With r2SCAN, we obtain for vacancy-mediated Zr diffusion in dinickel silicide [No. 62] (substitutional on the Ni site, paired with a Ni vacancy, b < a < c setting) (remark: not checked against measurements) a solute–vacancy binding energy (positive = attractive) of 0.46 eV.